Simulation summary

rev-vdW-DF2 run on monoclinic InTeCl (No. 12), lattice parameters set to RhTeCl values finished: density of states within about 0.2 eV of the Fermi level = 0.173 states/eV per atom
GGA-PBEsol run on tetragonal MnFe₂Co (No. 139) (remark: doubtful) finished: formation energy = -0.02 eV/atom
mBEEF run on tetragonal RbAgHgTe₂ (No. 119) finished: volume = 33.2 Å³/atom
PET-OMat-S (machine-learned potential) run on orthorhombic Ru₂CoAgAl₆ (No. 38) finished: shear modulus (Hill average) = 69.60 GPa, Young's modulus (Hill average) = 180.2 GPa, Poisson's ratio (Hill average) = 0.294, longitudinal speed of sound in a polycrystal = 6.176 km/s, transverse speed of sound in a polycrystal = 3.334 km/s, elastic Debye temperature = 458.8 K
M05-2X run on LaCN2F (Cmcm) finished: computed smallest direct gap = 6.655 eV
GGA-PBEsol run on CaMnTeSO8 (P3m1) finished: formation energy = -1.55 eV/atom
GGA-PBEsol run on monoclinic CoPdNi₄ (No. 12), uniaxially strained by +1.5% along [100] finished: net magnetic moment = 0.77 μB/atom
DFT-LDA run on monoclinic AgAuPbO₂ (No. 15) (remark: doubtful: it relaxed to a cell whose proportions differ from the given one's by over 8%) finished: volume = 16.2 Å³/atom
MACE-MPA-0 (machine-learned potential) run on orthorhombic Ta₄VPd (No. 38), uniaxially strained by +1% along [100] finished: volume = 16.9 Å³/atom
PET-OMat-S (machine-learned potential) run on orthorhombic Pd₂Al (No. 62) finished: volume = 14.7 Å³/atom
HLE17 run on tetragonal ordered GaP₀.₇₅Sb₀.₂₅ (No. 121) finished: median energy of the optical transitions = 4.372 eV
r²SCAN+D3(BJ) run on Hf2N2BrI (Pmm2) finished: formation energy = -1.97 eV/atom
TASK run on In4GaP3As2 (Imm2) finished: onset of strong absorption (10 per μm) = 2.565 eV, reflectance at 589 nm = 28.81 %, refractive index at 589 nm = 3.301, extinction coefficient at 589 nm = 0.221, refractive index at 193 nm = 1.825, extinction coefficient at 193 nm = 2.316
rVV10 run on monoclinic BiAs₇S₁₂ (No. 6) finished: hole mass (harmonic mean over directions) = 1.147 m_e
r2SCAN meta-GGA run on monoclinic Mn₅B₂ (No. 15) (remark: doubtful) finished: density of states within about 0.4 eV of the Fermi level = 0.587 states/eV per atom, spin polarisation near the Fermi level = -1.25 %, largest spin moment on one atom = 3.147 μB
optPBE-vdW run on tetragonal HfIrSb (No. 111) finished: volume = 22.0 Å³/atom